DFT results

AlN, beryllium-yttrium pair (Be_Al–Y_Al), charge 0, spin 1/2, about C1 symmetry, nucleus: Al with 4 N at 1.88 to 1.90 Å, 4.37 Å from the atom with the most spin
functional: HSE06
quadrupole coupling constant C_Q(²⁷Al): -1.48 MHz
EFG asymmetry (V_xx − V_yy)/V_zz: 0.61
site spin magnetisation (Voronoi-cell integration): 0.014 electrons
spin-up minus spin-down s occupation in the atom's PAW sphere: 0.002 electrons
p-projected spin magnetization within the atom's PAW sphere: 0.008 electrons
d-projected spin magnetization within the atom's PAW sphere: 0.003 electrons